Computed values

Within DFT-r2SCAN, an O atom (bonded to 1 In and 2 Zn; to 2 In and 2 Zn without the defect; 2.46 Å from the defect) at an O vacancy with one H 2.4 Å away (charge -1; as H on metal; the missing O was bonded to 2 In, 1 Ga and 1 Zn; the metals nearest to the vacant site are In at 1.5 Å, In at 1.8 Å, Zn at 2.6 Å, Ga at 2.9 Å and Zn at 3.7 Å) in amorphous InGaZnO_x (In/Ga/Zn molar ratio 5/1/3) (remark: not checked against measurements; a learned potential made the glass; it may ionize in a larger cell; metals trap two of the electrons, and in HSE06 such forms are almost never as stable as charge +1; without the cell's charged background, about 0.2 eV higher per unit of positive charge; with the core hole its sign may differ) is found to have an O 1s binding energy shift in the initial-state approximation, relative to the O mean in the pristine film of -0.85 eV and a ΔE_B(O 1s, initial state) with respect to the same site in the defect-free cell of -0.88 eV.
A N–Ga defect pair (N_O–Ga_In) in bixbyite diindium trioxide (charge +3, C1 symmetry, local vibrational mode: the only one, mainly a stretch of O-N) was studied in RPBE at r2SCAN's lattice (remark: its lab check passed, but had no case like this), where its harmonic frequency equals 1371 cm^-1.
the reaction Ni(dmap)2* → Ni(dmap)* + dmap* on Al/Ni-terminated NiAl(110) precovered with 1.8 dmap per nm² (1.64 nm² cell, dmap: 1-dimethylamino-2-propoxide) was studied in harmonic transition-state theory on r2SCAN+rVV10//rev-vdW-DF2 (remark: the same calculation in rev-vdW-DF2 missed its lab check on clean surfaces' barriers; the layer rearranges into a higher form than its reference, and a lower one may exist; the search may have missed a lower arrangement of the layer; DFT didn't follow the whole path; may be too fast, as any rise to the separated fragments isn't counted), where its log10 of the forward rate constant in s⁻¹ at 200 °C equals 6.6, its log10 of the forward rate constant in s⁻¹ at 300 °C equals 7.7 and its log10 of the forward rate constant in s⁻¹ at 400 °C equals 8.4.
A H–vacancy defect pair (H_i–v_In) in InGaZnO4 (indium gallium zinc oxide) (P2/m) (with its cations ordered, on the In site with 6 O neighbours at a mean 2.19 Å, net spin 1 μB at charge -1 and 0 μB at charge -2) was studied in DD-r2SCAN (remark: such values missed their lab check), where its PL FWHM (0 K, electron capture, initial charge -1) equals 0.52 eV and its emission linewidth at 0 K for hole capture by the -2 charge state equals 0.48 eV.
Within RPBE//rev-vdW-DF2, the reaction Ir(EtCp)(chd)* → Ir(chd)* + (EtCp)* on Ir(111) precovered with 5.0 O per nm² (1.61 nm² cell, chd: 1,3-cyclohexadiene) (remark: any barrier to entering the layer is left out; DFT didn't follow the whole path) is found to have an E_TS − E(gas-phase reactant) of 2.07 eV.
Ca on Ga's site with added H near the interface of Si3N4 on the polar faces of GaN (3.0 Å into the GaN from interface 1, the Ga face, (0001), of GaN against Si3N4) was studied in HISS (remark: one site in one model; its depth differs with its charge; not checked against measurements), where its energy change upon passivation, with atoms supplied by or released as H2 molecules and the Fermi energy at the center of the GaN bandgap (negative when exothermic) equals -1.51 eV.
Within DFT-r2SCAN, an O atom (bonded to 3 Ga and 1 Zn; 2.60 Å from the defect) at an O vacancy (charge 0; the missing O was bonded to 2 Ga and 1 Zn; nearest metals Ga at 1.5 Å, Ga at 1.5 Å, Zn at 2.3 Å, Ga at 2.9 Å and Ga at 3.3 Å) in a-GaZnO (Ga:Zn = 2:1) (remark: not checked against measurements; a learned potential made the glass; with the core hole its sign may differ) is found to have an O 1s binding energy shift in the initial-state approximation, relative to the O mean in the pristine film of 0.36 eV and a ΔE_B(O 1s, initial state) with respect to the same site in the defect-free cell of 0.11 eV.
Within RPBE on r2SCAN+rVV10 geometries, a shorted capacitor of polar (Pca21) Hf0.5Zr0.5O2 (001) between N-ended TiN(111) electrodes (8 cation planes thick, ordered alloy, rock-salt TiN strained to fit the film, abrupt single-domain model, polarization counted from cubic fluorite, with 1/2 O removed for each outermost cation at its top interface, polarized toward the top interface) (remark: the same calculation in HSE06 missed its lab check; an electrode reconstructed) is found to have a φ_Bn at the interface where P points from the electrode into the film of 2.27 eV, an E_C − E_F at the interface that the polarisation points towards of 2.48 eV, a Schottky barrier for holes Φ_Bp (P away from the contact) of 1.91 eV and a Φ_p (P pointing toward the interface) of 1.70 eV.
Within DFT-r2SCAN, a vacancy–C defect pair (v_S–C_S) in 2H-moly disulfide (P6_3/mmc) (2H polytype, at the measured lattice, charge 0, C3v symmetry, atom: the defect's C, with 3 Mo as neighbours) is found to have a largest principal self-force constant with all other atoms frozen of 22.6 eV/Å², a self-force constant along the middle principal axis with the rest of the lattice frozen of 22.3 eV/Å² and a self-force constant along the softest principal axis with the rest of the lattice frozen of 10.1 eV/Å².
the gas-phase TS for protolytic formation of SiBr3NHC(CH3)3 from SiBr4 and (CH3)3CNH2 with release of HBr (singlet path) was studied in ωB97X-D3(BJ), where its bond-breaking Si···Br distance equals 3.10 Å, its Si-Br Mayer bond order (breaking bond) equals 0.30, its bond-breaking H···N distance equals 1.07 Å, its H-N Mayer bond order (breaking bond) equals 0.76, its incipient Si–N bond distance equals 1.84 Å and its Mayer bond index for the forming Si-N bond equals 0.92.
Within HSE06-D3(BJ)//r2SCAN+rVV10, the reaction Pd* + NMe3(g) → Pd(NMe3)* at a top Pd atom (originally bonded to 4 Cl) on α-PdCl2(110) (1.55 nm² cell) (remark: not checked against measurements; a state may be metastable) is found to have a reaction energy of ligand uptake of -0.35 eV.
An O atom (neighbours Ga at 1.83 Å (which has 5 O), In at 2.04 Å (5 O), In at 2.18 Å (6 O)) in amorphous InGaZnO_x (In/Ga/Zn molar ratio 2/3/1) (defect-free, quenched sample 5, 1 eV broadening, energy scale calibrated to ZnO's measured peak) was studied in LAK with a full core hole on r2SCAN geometries (remark: not checked against measurements; a learned potential made the glass), where its oxygen K-edge photoabsorption cross section at peak 1 of 4 equals 0.76 Mb, its O K-edge XANES peak height (absolute cross section, 2nd of 4 peaks) equals 0.95 Mb, its O K-edge XAS peak height (absolute cross section, 3rd of 4 peaks) equals 0.64 Mb and its O K-edge absorption cross section at the 4th of 4 peaks equals 0.42 Mb.
An In atom (neighbours O at 2.05, 2.15, 2.33, 2.40 and 2.52 Å; H at 1.77 Å; nearest metal Zn at 3.18 Å; 1.77 Å from the defect) at an O vacancy holding one H (charge -1; as H on metal; the missing O was bonded to 2 In, 1 Ga and 1 Zn; nearest metals Zn at 2.0 Å, In at 2.2 Å, In at 2.3 Å, Ga at 2.5 Å and Ga at 3.3 Å) in amorphous InGaZnO_x (In/Ga/Zn molar ratio 4/1/1) was studied in DFT-r2SCAN (remark: such values missed their lab check, which had only other elements; a learned potential made the glass; it may ionize in a larger cell; metals trap two of the electrons, and in HSE06 such forms are almost never as stable as charge +1), where its ¹¹⁵In quadrupolar coupling constant C_Q equals -456 MHz and its quadrupolar asymmetry parameter η_Q equals 0.35.
One impact of a neutral 15 eV Ar atom on Mo(110), with half a layer of O in threefold hollows (2×1) (incident along the normal, aimed at a point 0.1 Å from the middle of the widest gap between the top atoms, on a line that passes 1.57 Å from Mo 0.1 Å below the top and 1.60 Å from Mo 0.1 Å below the top, slab at 0 K) was studied in r2SCAN molecular dynamics (remark: one trajectory, not a mean), where its kinetic energy of the remaining atoms at the end of the simulation (201 fs) equals 6.89 eV, its increase in potential energy at the end of the 201 fs run equals 3.86 eV and its heat carried away to the surrounding material via damping during the entire 201 fs simulation equals 0.77 eV.
Within rev-vdW-DF2, atomic I adsorbed on Ru(0001) precovered with 1.9 (Cp) per nm² (1.59 nm² cell) (remark: this method missed its lab check on clean surfaces) is found to have an adsorption energy E_ads (negative = bound) of -3.54 eV.
the gas-phase dissociative ionization e⁻ + GeCl2(NMe2)2 → GeCl2(NMe2) + NMe2⁺ (rearranged) + 2 e⁻ was studied in PBE0-D3(BJ)//ωB97X-D3(BJ) (remark: not checked against measurements), where its thermodynamic threshold (T = 0 K) equals 8.70 eV.
the gas-phase adduct of Ru(CO)4 with H2S preceding oxidative addition to form RuH(SH)(CO)4 (singlet) was studied in ωB97M-V//ωB97X-D3(BJ) (remark: not checked against measurements), where its enthalpy at 298 K with respect to the infinitely separated reactants equals -68.7 kJ mol⁻¹.
The etch step (*NH)(*O)SiF2 + HF(g) → (*NH)SiF3 + *OH (HF breaking the Si-O back bond; once the site has reacted with 1 HF) on amorphous Si2N2O surface with 1.7 NH2/nm², 3.4 OH/nm² and 3.4 NH/nm² (at the Si that starts bonded to F at 1.58, F at 1.60, O at 1.62 and N at 1.68 Å, whose 1.62 Å bond breaks, 1.18 nm² cell) was studied in r2SCAN+rVV10 (remark: this method missed its lab check on barriers; a higher saddle may lie on the way; its edge-sharing tetrahedra may be unusually reactive; one patch of a glass that a learned potential made; one site of one small amorphous model; the surface is metastable, as it has a lower form), where its activation energy from the adsorbed state equals 1.93 eV, its barrier height relative to the separated reactants equals 0.90 eV and its activation energy of the reverse reaction equals 1.13 eV.
Within r2SCAN+rVV10, Zr(NEtMe)4 adsorbed on α-cristobalite SiO2(101) with 4.9 F per nm² (coverage 0.61 per nm², intact) is found to have a shortest nonbonded Zr···F distance between adsorbate Zr and surface F of 3.29 Å and a largest Zr-N bond length change upon adsorption of -0.012 Å.
Within r2SCAN+rVV10, wurtzite AlN with Mg on 25% of the cation sites and Hf on 25% of the cation sites, with the dopants filling adjacent basal planes in turn (stress-free, Al24Mg12Hf12N48 cell) is found to have a static dielectric constant perpendicular to c at fixed strain of 9.40 and an ε_zz (static, z ∥ c) at constant strain of 10.38.
Interstitial Na diffusion in NiSi2 (nickel disilicide) (Fm-3m) was studied in DFT-r2SCAN (remark: not checked against measurements), where its migration energy for three-dimensional diffusion equals 2.31 eV and its transition-state solution energy of Na, highest saddle, vs. elemental bulk Na equals 5.80 eV.
A H–C defect pair (H_i–C_Si) in zinc-blende Si0.5Ge0.5 (an ordered alloy, net spin 1 μB at charge 0 and 0 μB at charge -1, in a metastable form at charge -1) was studied in DFT-HSE06 (remark: the same atoms are lower as another defect), where its (-/0) charge transition level above the VBM equals 0.91 eV and its (-/0) charge transition level below the CBM equals 0.18 eV.
the cleavage of Si2Cl6* into SiCl2SiCl3* and Cl* on the (100) face of Co/Si-terminated CoSi predosed with 1.3 iPr-amd per square nanometre (1.56 nm² cell, iPr-amd: N,N'-diisopropylacetamidinate) was studied in r2SCAN+rVV10//rev-vdW-DF2 (remark: the same calculation in rev-vdW-DF2 missed its lab check on clean surfaces' barriers; the slab's lower magnetic state isn't used), where its energy barrier for the surface reaction from the adsorbed initial state equals 0.13 eV and its E_TS − E(gas-phase reactant) equals -1.39 eV.
the third transition state in the aqueous cleavage of the Si-O bond of SiF3-OSn(OH)3 (a cluster model of a silicate of Sn) by HF with H3O⁺ (3 further explicit waters, etchant at 1 mol/L, its parts already together, associative path; at this point: Si-O forms) was studied in ωB97M-V/SMD//B3LYP-D4, where its Wiberg bond index of the Si–O bond to the leaving group equals 0.57, its IAO partial charge of the central Si equals 2.06 e, its IAO charge on the leaving O equals -0.82 e and its bond order (Wiberg) of the nascent Si–O bond equals 0.03.
Within DFT-r2SCAN, an O atom (bonded to 1 In and 2 Ga; 3.48 Å from the defect) at an O vacancy holding one H (charge +1; as H on metal; the missing O was bonded to 1 In and 2 Ga; nearest metals Ga at 2.0 Å, In at 2.1 Å, Ga at 2.2 Å, Ga at 3.1 Å and In at 3.6 Å) in amorphous In-Ga-Zn oxide (In:Ga:Zn = 1:4:1) (remark: such values missed their lab check; a learned potential made the glass) is found to have a ¹⁷O quadrupolar coupling constant C_Q of 5.28 MHz and a quadrupolar asymmetry parameter η_Q of 0.66.
The band of the Zr-O stretch of OH bonded to two Zr (mixed with the bend of OH bonded to two Zr; one mode per cell) at the reacting site after the step O-H* + MoO2Cl2 → O-MoO2Cl* + HCl on hydroxylated monoclinic ZrO2(001), with 7.5 bridging OH per nm² (1.1 nm² cell) was studied in rev-vdW-DF2 (remark: not checked against measurements; the product may have lower forms; less sure, as it couples to atoms that were held), where its IR intensity per cell with the field normal to the surface equals 0.2 km/mol.
the gas-phase oxidative addition Rh(MeCp) + CH3CH2I → Rh(C2H5)(MeCp)I was studied in ωB97M-V//ωB97X-D3(BJ) (remark: this method missed its lab check on activation energies; backside and radical paths weren't searched), where its TS enthalpy relative to isolated reactants (triplet surface, T = 298 K) equals -45.7 kJ mol⁻¹.
An ordered monolayer of the phosphonic acid C12H24F3O3P (R-PO(OH)2 → RPO3H* + ½ H2, R = 12,12,12-trifluorododecyl) on unmodified aluminum (111) was studied in rev-vdW-DF2 (remark: this kind of calculation missed its lab check), where its grafting density σ with minimum energy per molecule (σ = 3.63, 4.15 or 4.84) equals 3.63 molecules/nm².
Within HSE06 on r2SCAN geometries, an O atom (neighbours Ga at 1.86 Å (which has 4 O), Ga at 1.90 Å (4 O), Zn at 2.08 Å (5 O); 2.82 Å from the defect) at an O vacancy holding one H (charge +1; as H on metal; the missing O was bonded to 2 Ga and 1 Zn; nearest metals Ga at 1.8 Å, Zn at 2.0 Å, Ga at 2.8 Å, Zn at 3.3 Å and Ga at 3.5 Å) in amorphous InGaZnO_x (In/Ga/Zn molar ratio 1/3/2) (remark: such values missed their lab check; a learned potential made the glass; includes a lasting rearrangement of the glass) is found to have a ¹⁷O quadrupolar coupling constant C_Q of 6.12 MHz and a quadrupolar asymmetry parameter η_Q of 0.39.
An O atom (neighbours Ga at 1.91 Å (which has 4 O), Zn at 1.92 Å (4 O), Zn at 1.97 Å (3 O), Zn at 2.06 Å (3 O); 2.77 Å from the defect) at an O vacancy (charge 0; the missing O was bonded to 4 Zn; nearest metals Zn at 1.6 Å, Zn at 1.7 Å, Zn at 1.7 Å, Zn at 1.9 Å and Zn at 3.7 Å) in a-GaZnO (Ga:Zn = 1:5) was studied in LAK with a full core hole on r2SCAN geometries (remark: such values missed their lab check; a learned potential made the glass), where its O K-edge absorption onset shift relative to the same atom without the defect equals -0.68 eV and its centre-of-gravity shift of the O K-edge absorption spectrum with respect to the same atom in the defect-free cell equals -0.02 eV.
Al6Re (Cmcm) (0.2 at.% excess Al) was studied in RPBE + dilute-defect thermodynamics (remark: the same calculation in r2SCAN missed its lab check on diffusion in compounds), where its effective Arrhenius activation energy at 300 °C for vacancy-mechanism diffusion along [010] via V_Al, vacancy formation included equals 1.79 eV and its effective Arrhenius activation energy at 300 °C for interstitial diffusion of Al along [010], defect formation included equals 1.74 eV.
An N atom (in NH3, which has no bond to the surface; bonded to 3 H; accepting an H bond from N, donating an H bond to N) of reacted NH2 (turned into NH3 (with H from the slab, with no bond to the surface)) on fully NH-covered TiN(111), with NH on the N sites that continue the bulk lattice (coverage 1.08 per nm²) was studied in r2SCAN on r2SCAN+rVV10 geometries (remark: an idealized termination; other products may be lower; a charge-transfer final state, so the main line may lie higher), where its Bader charge on N in the core-hole state, including the charge of the hole equals -1.36 e and its Bader electron gain ΔN of the adsorbate in response to core ionization (overestimates the transferred charge) equals 0.60.